Simulation summary

r2SCAN+rVV10 run on wurtzite Al0.75Sc0.25N containing 8.33 at.% gallium relative to total cations, (0001) film, +3% biaxial strain, one Al32Sc12Ga4N48 SQS finished: mean in-plane Born effective charge of N (plane normal to c) = -2.71 e, mean Z*∥(N), parallel to c = -2.95 e
r2SCAN+rVV10 run on wurtzite Ga0.75Sc0.25N with B on 8.33% of the cation sites, stress-free, one quasi-random Ga32Sc12B4N48 cell finished: mean in-plane Born effective charge of N (plane normal to c) = -2.74 e, mean Z*∥(N), parallel to c = -2.93 e
r2SCAN+rVV10 run on AlN (wurtzite), B content 16.7% and Y content 16.7% of cation sites, cell and ions relaxed to zero stress, single Al32B8Y8N48 SQS cell finished: mean in-plane Born effective charge of N (plane normal to c) = -2.66 e, mean Z*∥(N), parallel to c = -2.85 e
r2SCAN+rVV10 run on Zr-doped wurtzite Al0.75Sc0.25N with Zr on 18.8% of cation sites and charge-compensating vacancies on 6.25% of cation sites, cell and ions relaxed to zero stress, single Al24Sc12Zr9N48 SQS cell finished: mean in-plane Born effective charge of N (plane normal to c) = -2.90 e, mean Z*∥(N), parallel to c = -3.23 e
r2SCAN+rVV10 run on wurtzite Al0.67Sc0.33N with B on 16.7% of the cation sites, (0001) film at 0% biaxial strain, one quasi-random Al24Sc16B8N48 cell finished: mean in-plane Born effective charge of N (plane normal to c) = -2.79 e, mean Z*∥(N), parallel to c = -2.90 e